Relaxed structures from a DFT study of these cases:
- C on Ga's site with added H near the interface of Si3N4 on the polar faces of GaN
- C on Ga's site near the interface of Si3N4 on the polar faces of GaN

They can include metastable forms and reference structures, such as a clean host or a free molecule. Learned potentials proposed many of the starting structures, and made any amorphous part.

A periodic cell (CGa74H22N146Si50, charge +2), relaxed in r2SCAN:
293
Lattice="11.4786 0 0 -0.4415 11.4701 0 -0.2932 -0.2245 23.9293" pbc="T T T"
H 7.152 10.308 0.019
N 10.148 1.241 0.436
N 0.026 6.63 0.541
N 9.175 4.408 0.686
N 6.978 1.973 0.814
N 3.831 2.718 0.84
N 0.753 3.572 0.837
N 6.121 4.985 0.766
N 2.162 8.859 0.814
N 10.525 9.638 0.757
N 4.294 11.097 0.786
N 1.677 0.445 0.861
N 3.05 5.78 0.88
N 8.283 7.355 0.917
N 5.25 8.083 0.892
N 7.388 10.407 0.999
Ga 8.726 2.509 1.223
Ga 0.386 1.69 1.336
Ga 1.774 7.034 1.343
Ga 10.117 7.834 1.298
Ga 0.834 10.183 1.336
Ga 9.204 10.977 1.252
Ga 6.511 0.282 1.443
Ga 3.372 0.91 1.441
Ga 5.676 3.182 1.402
Ga 10.939 4.883 1.399
Ga 7.833 5.559 1.448
Ga 4.748 6.265 1.402
Ga 2.575 4.085 1.45
Ga 6.984 8.617 1.542
Ga 3.907 9.345 1.481
N 0.338 1.755 3.337
N 8.776 2.517 3.261
N 10.95 4.846 3.33
N 1.684 7.096 3.347
N 10.086 7.843 3.278
N 0.809 10.126 3.331
N 9.194 10.944 3.253
N 6.517 0.203 3.409
N 3.465 0.952 3.409
N 5.637 3.266 3.377
N 2.565 4.006 3.404
N 7.861 5.552 3.381
N 4.808 6.322 3.386
N 3.898 9.371 3.412
N 6.987 8.616 3.459
Ga 1.67 0.457 3.926
Ga 10.061 1.241 3.924
Ga 6.997 2.005 3.945
Ga 10.511 9.65 3.86
Ga 3.888 2.737 4.025
Ga 0.792 3.538 3.956
Ga 9.198 4.272 3.967
Ga 6.089 5.032 4.015
Ga 3.019 5.811 3.958
Ga -0.063 6.613 3.977
Ga 8.333 7.335 3.983
Ga 5.212 8.087 4.045
Ga 2.113 8.866 3.988
Ga 7.437 10.431 3.969
Ga 4.331 11.162 4.051
N 10.511 9.651 5.825
N 10.054 1.212 5.92
N 6.995 1.989 5.933
N 0.791 3.555 5.923
N 9.205 4.274 5.934
N 3.011 5.813 5.939
N 1.651 0.468 5.951
N 3.879 2.732 5.996
N 6.105 5.032 5.968
N -0.081 6.612 5.953
N 8.331 7.352 5.956
N 5.205 8.104 5.992
N 2.107 8.891 5.967
N 7.447 10.413 5.953
N 4.331 11.164 6.013
Ga 0.322 1.779 6.46
Ga 10.088 7.908 6.475
Ga 0.763 10.152 6.486
Ga 9.218 10.892 6.481
Ga 6.556 0.214 6.593
Ga 3.42 0.951 6.615
Ga 8.746 2.492 6.575
Ga 5.659 3.24 6.592
Ga 2.567 4.035 6.585
Ga 10.958 4.822 6.572
Ga 7.874 5.552 6.556
Ga 4.775 6.302 6.591
Ga 1.708 7.09 6.57
Ga 6.978 8.627 6.558
Ga 3.875 9.377 6.609
H 1.397 1.701 8.401
N 0.389 1.882 8.489
N 8.841 2.417 8.534
N 5.669 3.208 8.55
N 10.962 4.921 8.527
N 7.916 5.598 8.496
N 4.791 6.29 8.54
N 1.719 7.079 8.515
N 10.189 8.3 8.536
N 6.974 8.633 8.503
N 6.608 0.163 8.561
N 3.331 0.883 8.601
N 2.572 4.016 8.552
N 3.818 9.364 8.556
N 0.42 10.028 8.591
N 9.521 10.646 8.566
C 10.523 9.652 8.691
Ga 9.217 4.296 9.131
Ga 8.318 7.416 9.136
Ga 10.171 1.128 9.217
Ga 7.026 1.963 9.2
Ga 3.876 2.727 9.243
Ga 6.135 5.018 9.162
Ga 3.032 5.794 9.208
Ga -0.047 6.722 9.158
Ga 5.203 8.084 9.153
Ga 7.491 10.337 9.225
Ga 4.341 11.124 9.195
Ga 0.812 3.687 9.273
Ga 2.095 8.785 9.271
Ga 1.722 0.128 9.472
N 9.208 4.344 11.038
N 8.384 7.404 11.021
N 10.093 1.233 11.113
N 6.154 4.996 11.1
N 3.007 5.819 11.143
N -0.071 6.688 11.051
N 5.254 8.064 11.075
N 4.301 11.103 11.117
N 7.014 1.968 11.15
N 3.901 2.758 11.178
N 0.825 3.563 11.227
N 2.132 8.867 11.194
N 7.479 10.409 11.158
N 1.725 0.404 11.323
N 10.589 9.804 11.583
Ga 6.51 0.165 11.731
Ga 8.797 2.564 11.694
Ga 10.951 4.913 11.665
Ga 7.889 5.638 11.714
Ga 4.808 6.261 11.717
Ga 7.018 8.598 11.719
Ga 5.685 3.224 11.786
Ga 1.674 7.066 11.84
Ga 10.114 7.994 11.773
Ga 3.937 9.294 11.78
Ga 3.514 0.967 11.898
Ga 0.36 1.736 11.854
Ga 2.614 4.068 11.944
Ga 9.189 10.987 11.953
Ga 0.887 10.081 12.164
H 0.246 1.548 13.383
H 3.683 1.092 13.46
N 8.975 2.936 13.539
N 6.125 0.018 13.555
N 10.812 5.187 13.584
N 8.084 5.754 13.622
N 5.022 6.1 13.601
N 6.999 8.264 13.589
N 1.409 7.13 13.747
N 9.998 7.772 13.658
N 4.074 8.677 13.747
N 2.96 4.277 13.803
N 5.592 3.134 13.862
N 9.04 0.003 13.957
H -0.001 4.511 13.996
N 1.621 9.813 14.012
H 6.563 3.392 14.083
Si 9.163 4.56 14.079
H 4.272 9.609 14.146
Si 8.41 7.396 14.168
Si 5.509 7.605 14.204
Si -0.21 6.822 14.289
Si 4.567 4.648 14.367
H 0.469 2.649 14.477
Si 2.404 8.322 14.513
H 9.339 10.969 14.502
Si 5.639 1.341 14.613
Si 6.978 11.179 14.639
Si 8.858 1.716 14.726
N 0.565 3.403 15.159
N 7.279 1.382 15.302
Si 2.187 3.905 15.281
Si 0.917 10.592 15.289
N 1.533 0.803 15.512
N 9.215 4.316 15.743
N 10.688 10.635 15.689
N 3.387 2.736 15.846
N 4.675 0.459 15.908
N 10.118 1.834 15.915
N 5.703 7.646 15.909
N 8.47 7.839 15.869
N 6.6 10.167 15.932
N -0.374 6.775 16.03
N 4.723 4.831 16.092
Si 10.629 3.458 16.185
N 2.818 8.028 16.188
Si -0.089 0.796 16.297
Si 3.035 1.176 16.284
H 9.029 5.096 16.36
N 1.966 5.253 16.405
Si 7.049 8.58 16.455
Si 9.813 7.573 16.909
Si 4.391 7.92 16.917
N 1.301 10.024 16.923
Si 5.283 10.858 16.931
Si 4.553 3.338 16.991
H 6.447 2.067 17.088
Si 3.46 5.391 17.213
Si 0.513 5.743 17.17
Si -0.357 10.188 17.315
N 4.259 9.572 17.538
N 11.083 4.204 17.625
Si 2.524 9.16 17.625
N 5.708 2.359 17.733
H 6.817 6.038 17.847
N 2.606 1.348 17.93
N 10.307 8.905 17.949
N -0.136 0.309 18.014
N 9.405 6.423 18.099
N 4.082 6.691 18.114
N 6.862 0.113 18.182
N 3.507 3.997 18.203
N 7.09 8.76 18.164
H 2.064 0.603 18.342
N 0.615 6.741 18.602
H 8.742 2.134 18.663
Si 7.933 5.983 18.805
Si 2.679 2.726 18.94
Si 7.379 10.353 18.892
N 9.646 2.198 19.126
Si 10.066 3.879 19.063
Si 5.922 1.266 19.163
N 8.36 4.418 19.347
Si 10.364 0.677 19.422
Si 10.573 6.504 19.382
N 2.121 8.841 19.353
N 8.985 10.663 19.512
Si 6.506 8.117 19.729
Si 10.116 9.288 19.654
Si 4.285 6.269 19.839
N 4.984 -0.075 19.964
N 1.304 3.021 19.968
Si 1.616 7.261 19.954
N 3.816 2.294 20.128
N 10.935 4.97 20.088
N 5.435 4.894 20.182
N 2.574 5.852 20.283
N 7.503 6.854 20.258
N 9.906 7.763 20.329
N 4.9 7.917 20.287
N 6.645 9.746 20.329
N 6.405 2.464 20.384
Si 7.117 4.03 20.441
N 2.147 0.312 20.514
Si 1.135 4.648 20.614
N -0.023 9.882 20.609
Si 1.722 10.057 20.594
Si 3.78 0.734 20.8
Si 4.9 3.36 20.762
Si 4.786 9.726 20.813
N 10.992 0.934 21.138
Si 1.134 1.592 21.053
H -0.383 10.696 21.121
Si 8.697 7.37 21.475
H 0.172 8.232 21.529
N 0.713 7.367 21.574
N 3.141 9.869 21.692
Si 7.268 10.089 21.924
N 8.364 0.285 22.142
N 7.36 4.3 22.183
N 0.783 4.827 22.328
N 8.213 8.743 22.337
H 7.553 0.837 22.443
N 4.513 3.636 22.421
N 9.548 6.025 22.371
N 5.536 10.143 22.42
N 4.077 0.937 22.481
Si 9.801 1.265 22.477
N 1.671 2.294 22.545
N 10.117 3.037 22.521
H 5.491 6.129 22.574
Si -0.161 6.233 22.637
Si 8.966 4.399 22.831
Si 5.782 4.727 22.936
Si 3.424 2.405 23.042
Si 0.378 3.351 23.036
Si 4.051 10.825 22.958
H 1.941 8.624 23.721
H 10.155 9.388 23.664
H 7.923 7.285 23.835
H 4.994 7.913 23.801

A periodic cell (CGa74H22N146Si50, charge +2), relaxed in r2SCAN:
293
Lattice="11.4786 0 0 -0.4415 11.4701 0 -0.2932 -0.2245 23.9293" pbc="T T T"
H 7.169 10.3 0.021
N 10.15 1.235 0.439
N 0.025 6.622 0.544
N 9.176 4.4 0.688
N 6.983 1.967 0.816
N 3.833 2.711 0.841
N 0.754 3.562 0.836
N 6.123 4.979 0.766
N 2.161 8.851 0.817
N 10.524 9.634 0.759
N 4.296 11.09 0.786
N 1.679 0.439 0.851
N 3.049 5.771 0.896
N 8.28 7.348 0.916
N 5.251 8.076 0.891
N 7.393 10.4 1.003
Ga 8.732 2.499 1.231
Ga 0.389 1.681 1.34
Ga 1.772 7.027 1.343
Ga 10.114 7.829 1.292
Ga 0.833 10.181 1.335
Ga 9.207 10.976 1.264
Ga 6.513 0.275 1.442
Ga 3.372 0.902 1.441
Ga 5.68 3.174 1.4
Ga 10.941 4.868 1.402
Ga 7.835 5.552 1.449
Ga 4.753 6.258 1.4
Ga 2.572 4.07 1.453
Ga 6.984 8.612 1.545
Ga 3.909 9.339 1.477
N 0.344 1.741 3.336
N 8.785 2.502 3.271
N 10.954 4.823 3.334
N 10.08 7.838 3.273
N 0.809 10.123 3.33
N 9.197 10.942 3.264
N 6.52 0.194 3.407
N 3.467 0.943 3.407
N 5.644 3.259 3.374
N 2.561 3.988 3.406
N 7.865 5.544 3.382
N 4.813 6.316 3.385
N 1.679 7.085 3.355
N 3.898 9.363 3.409
N 6.984 8.61 3.462
Ga 1.673 0.453 3.943
Ga 7.003 1.995 3.945
Ga 3.025 5.79 3.936
Ga 10.511 9.645 3.86
Ga 10.079 1.236 3.957
Ga 3.895 2.727 4.021
Ga 0.793 3.509 3.982
Ga 9.199 4.26 3.97
Ga 6.094 5.024 4.013
Ga -0.08 6.596 3.953
Ga 8.329 7.33 3.983
Ga 5.21 8.08 4.048
Ga 2.111 8.865 3.973
Ga 7.441 10.426 3.974
Ga 4.335 11.155 4.048
N 10.512 9.644 5.824
N 7.004 1.979 5.93
N 9.206 4.266 5.937
N 3.013 5.791 5.926
N -0.116 6.587 5.937
N 1.674 0.45 5.956
N 10.09 1.21 5.952
N 3.895 2.73 5.983
N 0.797 3.518 5.952
N 6.109 5.031 5.968
N 8.323 7.349 5.955
N 5.195 8.099 5.999
N 2.098 8.868 5.96
N 7.452 10.406 5.956
N 4.338 11.152 6.008
Ga 1.668 7.048 6.431
Ga 10.076 7.908 6.472
Ga 0.763 10.145 6.486
Ga 9.223 10.892 6.489
Ga 6.561 0.207 6.595
Ga 3.438 0.954 6.617
Ga 0.373 1.741 6.602
Ga 8.756 2.48 6.58
Ga 5.67 3.234 6.588
Ga 2.573 4.011 6.586
Ga 10.961 4.788 6.574
Ga 7.88 5.547 6.555
Ga 4.776 6.291 6.588
Ga 6.972 8.625 6.562
Ga 3.864 9.38 6.604
H 2.688 7.598 8.229
N 8.808 2.445 8.536
N 5.681 3.223 8.543
N 2.583 3.989 8.548
N 11.015 4.919 8.528
N 7.93 5.607 8.495
N 4.782 6.286 8.545
N 1.821 7.098 8.477
N 10.21 8.284 8.531
N 6.956 8.628 8.508
N 6.61 0.157 8.561
N 3.4 0.904 8.577
N 0.385 1.769 8.575
N 3.752 9.348 8.565
N 0.407 10.063 8.591
N 9.507 10.623 8.563
C 10.524 9.662 8.687
Ga 9.233 4.304 9.128
Ga 8.311 7.419 9.138
Ga 10.153 1.174 9.22
Ga 7.018 1.967 9.2
Ga 3.902 2.712 9.226
Ga 6.152 5.019 9.162
Ga -0.067 6.73 9.152
Ga 5.184 8.086 9.17
Ga 7.493 10.336 9.226
Ga 4.33 11.127 9.191
Ga 1.623 0.478 9.317
Ga 0.833 3.561 9.254
Ga 3.073 5.693 9.262
Ga 1.962 9.029 9.368
N 9.219 4.351 11.035
N -0.046 6.698 11.031
N 8.39 7.41 11.023
N 10.069 1.235 11.124
N 6.16 5 11.1
N 5.248 8.065 11.085
N 4.301 11.099 11.111
N 1.718 0.432 11.248
N 7.008 1.972 11.15
N 3.907 2.763 11.166
N 0.832 3.553 11.226
N 3.011 5.813 11.165
N 2.122 8.882 11.236
N 7.471 10.408 11.158
Ga 10.97 4.907 11.648
N 10.584 9.813 11.585
Ga 6.504 0.168 11.729
Ga 8.791 2.568 11.696
Ga 7.899 5.642 11.713
Ga 4.818 6.26 11.728
Ga 7.019 8.601 11.722
Ga 5.681 3.225 11.786
Ga 1.683 7.072 11.85
Ga 10.122 8.006 11.775
Ga 3.943 9.305 11.794
Ga 3.491 0.964 11.865
Ga 0.354 1.722 11.853
Ga 9.179 10.994 11.948
Ga 2.611 4.047 11.954
Ga 0.881 10.14 12.143
H 3.671 1.087 13.43
H 0.239 1.526 13.383
N 8.969 2.941 13.541
N 6.121 0.019 13.555
N 10.819 5.191 13.57
N 8.086 5.758 13.619
N 5.023 6.101 13.608
N 6.999 8.265 13.59
N 1.412 7.135 13.749
N 10.001 7.77 13.655
N 2.961 4.277 13.807
N 4.074 8.683 13.752
N 5.59 3.135 13.862
N 9.034 0.005 13.96
H 0.003 4.512 13.983
N 1.617 9.827 14.009
H 6.562 3.39 14.083
Si 9.168 4.564 14.073
Si 8.411 7.397 14.167
Si 5.509 7.607 14.209
H 4.274 9.614 14.154
Si -0.207 6.821 14.288
Si 4.568 4.647 14.371
H 0.468 2.646 14.476
Si 2.399 8.337 14.513
H 9.335 10.971 14.502
Si 5.634 1.341 14.612
Si 6.974 11.181 14.639
Si 8.854 1.718 14.725
N 0.563 3.404 15.154
N 7.274 1.385 15.302
Si 2.186 3.903 15.282
Si 0.912 10.598 15.29
N 1.527 0.808 15.517
N 9.222 4.326 15.738
N 10.683 10.637 15.693
N 3.385 2.735 15.849
N 4.671 0.458 15.907
N 10.113 1.837 15.916
N 5.702 7.646 15.913
N 8.472 7.841 15.867
N 6.597 10.167 15.931
N -0.374 6.775 16.029
N 4.723 4.829 16.095
Si 10.629 3.46 16.183
N 2.815 8.032 16.187
Si -0.096 0.798 16.299
Si 3.031 1.175 16.286
H 9.035 5.105 16.356
N 1.965 5.251 16.406
Si 7.049 8.581 16.456
Si 9.814 7.573 16.909
Si 4.387 7.921 16.918
N 1.299 10.026 16.924
Si 5.28 10.858 16.931
Si 4.551 3.336 16.994
H 6.444 2.063 17.087
Si 3.459 5.389 17.214
Si 0.513 5.742 17.17
Si -0.358 10.189 17.317
N 4.257 9.572 17.54
N 11.083 4.202 17.625
Si 2.521 9.162 17.625
N 5.706 2.355 17.734
H 6.816 6.036 17.847
N 2.607 1.346 17.933
N -0.139 0.31 18.017
N 10.307 8.905 17.951
N 9.404 6.423 18.098
N 4.079 6.69 18.114
N 6.862 0.111 18.182
N 3.505 3.995 18.205
N 7.091 8.759 18.164
H 2.064 0.601 18.345
N 0.614 6.739 18.603
H 8.742 2.133 18.665
Si 7.932 5.982 18.804
Si 2.678 2.724 18.942
Si 7.379 10.351 18.893
N 9.645 2.196 19.13
Si 10.067 3.876 19.063
Si 5.923 1.263 19.164
N 8.36 4.417 19.346
Si 10.363 0.676 19.425
Si 10.573 6.502 19.382
N 2.12 8.839 19.353
N 8.985 10.661 19.515
Si 6.507 8.115 19.729
Si 10.116 9.286 19.656
Si 4.285 6.267 19.839
N 4.984 -0.077 19.965
N 1.302 3.018 19.969
Si 1.615 7.259 19.954
N 3.814 2.293 20.132
N 10.934 4.968 20.089
N 5.435 4.893 20.183
N 2.574 5.849 20.284
N 7.503 6.852 20.258
N 9.906 7.76 20.331
N 4.9 7.915 20.287
N 6.645 9.744 20.329
N 6.405 2.462 20.384
Si 7.118 4.028 20.441
N 2.148 0.309 20.514
Si 1.135 4.645 20.615
N -0.023 9.878 20.612
Si 1.722 10.054 20.595
Si 3.78 0.732 20.8
Si 4.9 3.357 20.763
Si 4.786 9.723 20.813
N 10.992 0.929 21.141
Si 1.135 1.588 21.054
H -0.383 10.694 21.123
Si 8.696 7.366 21.476
H 0.172 8.228 21.532
N 0.712 7.363 21.576
N 3.141 9.865 21.693
Si 7.267 10.085 21.924
N 8.365 0.28 22.145
N 7.362 4.296 22.183
N 0.783 4.823 22.329
N 8.211 8.738 22.339
N 4.515 3.633 22.422
N 9.547 6.02 22.373
N 5.537 10.138 22.421
H 7.554 0.831 22.451
N 4.079 0.933 22.481
Si 9.802 1.259 22.481
N 1.673 2.29 22.544
N 10.118 3.032 22.523
H 5.492 6.124 22.575
Si -0.162 6.228 22.638
Si 8.967 4.393 22.833
Si 5.784 4.722 22.936
Si 3.426 2.4 23.042
Si 0.379 3.345 23.036
Si 4.052 10.82 22.957
H 1.938 8.615 23.723
H 10.151 9.391 23.666
H 7.916 7.28 23.834
H 4.999 7.909 23.799

A periodic cell (CGa74H22N146Si50, charge +1, net moment 1 μB), relaxed in r2SCAN:
293
Lattice="11.4786 0 0 -0.4415 11.4701 0 -0.2932 -0.2245 23.9293" pbc="T T T"
H 7.215 10.318 0.02
N 10.157 1.235 0.442
N 0.03 6.625 0.545
N 9.181 4.403 0.683
N 6.987 1.971 0.798
N 3.835 2.716 0.836
N 0.761 3.566 0.833
N 6.127 4.983 0.76
N 2.166 8.856 0.822
N 10.533 9.634 0.783
N 4.3 11.093 0.78
N 1.685 0.435 0.857
N 3.057 5.773 0.866
N 8.297 7.352 0.922
N 5.258 8.078 0.88
N 7.408 10.409 1.009
Ga 8.733 2.504 1.231
Ga 0.398 1.686 1.342
Ga 1.784 7.026 1.343
Ga 10.128 7.827 1.316
Ga 9.22 10.981 1.281
Ga 6.517 0.281 1.436
Ga 3.379 0.906 1.442
Ga 5.684 3.177 1.398
Ga 10.947 4.869 1.405
Ga 7.839 5.553 1.445
Ga 4.753 6.261 1.401
Ga 0.844 10.181 1.358
Ga 2.58 4.082 1.456
Ga 6.989 8.615 1.534
Ga 3.918 9.341 1.477
N 0.352 1.748 3.327
N 8.788 2.509 3.26
N 10.961 4.828 3.33
N 1.693 7.089 3.337
N 10.097 7.842 3.307
N 9.209 10.941 3.293
N 6.523 0.204 3.394
N 3.475 0.951 3.399
N 5.649 3.263 3.365
N 2.567 4.002 3.405
N 7.869 5.545 3.37
N 4.813 6.319 3.379
N 6.991 8.613 3.446
N 3.908 9.368 3.401
N 0.81 10.123 3.364
Ga 10.518 9.645 3.85
Ga 1.683 0.468 3.952
Ga 10.087 1.256 3.959
Ga 7.006 2.002 3.95
Ga 3.9 2.737 4.024
Ga 0.802 3.514 3.99
Ga 9.205 4.268 3.973
Ga 6.095 5.029 4.014
Ga 3.026 5.804 3.971
Ga -0.043 6.589 3.981
Ga 8.325 7.327 3.981
Ga 5.22 8.083 4.048
Ga 2.13 8.853 3.992
Ga 7.431 10.427 3.972
Ga 4.339 11.161 4.05
N 1.695 0.481 5.937
N 10.094 1.254 5.93
N 7.007 1.988 5.927
N 9.213 4.282 5.93
N 3.02 5.809 5.94
N -0.049 6.561 5.934
N 8.313 7.335 5.931
N 2.147 8.866 5.946
N 10.529 9.647 5.935
N 7.427 10.414 5.933
N 3.902 2.747 5.979
N 0.81 3.511 5.95
N 6.109 5.032 5.961
N 5.224 8.099 5.987
N 4.338 11.161 5.999
Ga 10.071 7.751 6.514
Ga 0.914 10.185 6.549
Ga 9.126 11.004 6.535
Ga 6.545 0.218 6.604
Ga 3.454 0.977 6.627
Ga 0.383 1.742 6.623
Ga 8.754 2.509 6.588
Ga 5.672 3.244 6.597
Ga 2.579 4.029 6.601
Ga 10.982 4.776 6.593
Ga 7.87 5.542 6.566
Ga 4.78 6.301 6.601
Ga 1.72 7.083 6.593
Ga 6.991 8.626 6.577
Ga 3.903 9.373 6.618
H 10.493 9.634 6.972
N 8.799 2.438 8.536
N 5.676 3.23 8.544
N 10.984 4.868 8.537
N 7.924 5.608 8.499
N 4.787 6.297 8.543
N 1.711 7.103 8.526
N 10.174 8.214 8.482
N 6.98 8.634 8.511
N 0.466 10.055 8.54
N 9.461 10.67 8.518
N 6.612 0.163 8.561
N 3.4 0.917 8.578
N 0.39 1.745 8.584
N 2.577 4.025 8.553
N 3.811 9.369 8.553
C 10.527 9.646 8.735
Ga 9.22 4.292 9.135
Ga 8.356 7.43 9.141
Ga 10.146 1.15 9.223
Ga 7.011 1.968 9.201
Ga 3.884 2.737 9.224
Ga 6.141 5.033 9.164
Ga 3.012 5.807 9.212
Ga -0.054 6.698 9.16
Ga 5.199 8.095 9.155
Ga 7.521 10.35 9.226
Ga 4.328 11.132 9.191
Ga 1.622 0.407 9.312
Ga 0.83 3.549 9.252
Ga 2.033 8.865 9.261
N 9.203 4.347 11.045
N 8.382 7.413 11.033
N 10.066 1.241 11.131
N 6.153 5.004 11.101
N 3 5.825 11.147
N -0.076 6.688 11.056
N 5.249 8.067 11.077
N 4.298 11.104 11.113
N 7 1.971 11.153
N 3.9 2.772 11.165
N 0.824 3.553 11.228
N 2.124 8.871 11.19
N 7.468 10.41 11.164
N 1.722 0.437 11.252
N 10.58 9.818 11.65
Ga 6.499 0.163 11.725
Ga 8.785 2.566 11.7
Ga 10.958 4.905 11.651
Ga 7.89 5.646 11.712
Ga 4.801 6.265 11.711
Ga 7.013 8.603 11.718
Ga 0.356 1.722 11.849
Ga 5.675 3.23 11.776
Ga 1.667 7.081 11.833
Ga 10.118 8.008 11.778
Ga 3.924 9.297 11.763
Ga 3.491 0.972 11.856
Ga 2.603 4.067 11.93
Ga 9.179 10.998 11.947
Ga 0.896 10.131 12.097
H 3.717 1.11 13.43
H 0.227 1.536 13.383
N 8.954 2.939 13.55
N 6.113 0.01 13.554
N 10.807 5.183 13.58
N 8.073 5.753 13.626
N 5.013 6.1 13.6
N 6.992 8.265 13.594
N 1.404 7.134 13.749
N 9.991 7.762 13.666
N 4.069 8.676 13.744
N 2.953 4.272 13.8
N 5.582 3.136 13.857
N 9.019 0.011 13.97
H -0.007 4.506 13.987
N 1.627 9.827 14.002
H 6.553 3.388 14.08
Si 9.156 4.562 14.077
H 4.269 9.612 14.132
Si 8.403 7.392 14.165
Si 5.501 7.605 14.199
Si -0.213 6.817 14.283
Si 4.56 4.646 14.358
H 0.457 2.648 14.468
Si 2.396 8.335 14.501
H 9.322 10.972 14.499
Si 5.61 1.336 14.593
Si 6.962 11.182 14.639
Si 8.836 1.715 14.729
N 0.558 3.394 15.16
N 7.252 1.385 15.303
Si 2.181 3.899 15.273
Si 0.91 10.592 15.274
N 1.521 0.804 15.515
N 9.213 4.323 15.745
N 10.68 10.633 15.688
N 3.378 2.731 15.847
N 4.66 0.452 15.908
N 10.101 1.834 15.922
N 5.695 7.642 15.909
N 8.464 7.835 15.871
N 6.59 10.165 15.933
N -0.377 6.772 16.031
N 4.717 4.825 16.088
Si 10.621 3.456 16.181
N 2.811 8.028 16.186
Si -0.101 0.795 16.289
Si 3.024 1.171 16.282
H 9.039 5.109 16.357
N 1.961 5.246 16.405
Si 7.041 8.578 16.449
Si 9.81 7.571 16.904
Si 4.382 7.918 16.911
N 1.296 10.027 16.919
Si 5.272 10.855 16.924
Si 4.547 3.333 16.985
H 6.43 2.053 17.072
Si 3.457 5.386 17.206
Si 0.509 5.74 17.165
Si -0.359 10.187 17.308
N 4.254 9.568 17.542
N 11.078 4.2 17.624
Si 2.518 9.159 17.615
N 5.703 2.353 17.728
H 6.812 6.037 17.847
N 2.599 1.345 17.932
N 10.307 8.903 17.948
N -0.143 0.307 18.012
N 9.401 6.424 18.099
N 4.076 6.686 18.111
N 6.86 0.109 18.179
N 3.505 3.994 18.203
N 7.087 8.756 18.161
H 2.047 0.605 18.338
H 8.75 2.129 18.642
N 0.612 6.735 18.603
Si 7.93 5.982 18.801
Si 2.674 2.724 18.936
Si 7.376 10.348 18.886
N 9.64 2.194 19.131
Si 10.064 3.875 19.058
Si 5.923 1.262 19.155
N 8.357 4.416 19.342
N 2.116 8.838 19.35
Si 10.361 0.674 19.418
Si 10.57 6.501 19.38
N 8.982 10.659 19.513
Si 10.116 9.285 19.65
Si 6.504 8.114 19.724
Si 4.282 6.266 19.831
N 4.982 -0.075 19.961
N 1.298 3.019 19.966
Si 1.613 7.258 19.95
N 3.806 2.296 20.132
N 10.928 4.967 20.088
N 5.434 4.893 20.179
N 2.571 5.849 20.283
N 7.502 6.852 20.257
N 9.906 7.761 20.329
N 4.898 7.913 20.284
N 6.643 9.743 20.325
N 6.4 2.461 20.378
Si 7.116 4.026 20.436
N 2.145 0.308 20.514
Si 1.13 4.645 20.612
N -0.024 9.878 20.609
Si 1.721 10.053 20.59
Si 3.778 0.734 20.796
Si 4.897 3.358 20.757
Si 4.785 9.724 20.808
N 10.991 0.929 21.137
Si 1.133 1.589 21.051
H -0.384 10.694 21.12
Si 8.696 7.367 21.473
H 0.17 8.228 21.53
N 0.711 7.363 21.576
N 3.141 9.866 21.688
Si 7.265 10.085 21.919
N 8.366 0.279 22.148
N 7.364 4.294 22.178
N 0.779 4.824 22.326
N 8.21 8.738 22.338
N 4.516 3.634 22.417
N 9.547 6.022 22.372
N 5.536 10.139 22.416
H 7.559 0.826 22.471
N 4.078 0.934 22.477
Si 9.804 1.257 22.481
N 1.673 2.29 22.541
N 10.12 3.03 22.522
H 5.497 6.124 22.565
Si -0.162 6.23 22.64
Si 8.969 4.392 22.83
Si 5.786 4.722 22.932
Si 3.427 2.403 23.039
Si 0.381 3.346 23.036
Si 4.053 10.822 22.953
H 1.933 8.631 23.728
H 10.164 9.39 23.689
H 7.95 7.283 23.839
H 4.999 7.908 23.789
